Computed values

With r2SCAN meta-GGA, we obtain for ordered Hg$_{0.25}$Cd$_{0.75}$Se (space group No. 215) a slope of the CB edge energy vs. temperature at room temperature in a fixed cell of 0.02 meV/K, a CBM ZPR (fixed lattice) of -12 meV and a CB edge energy shift ΔE$_c$ at room temperature excluding lattice expansion of -6 meV.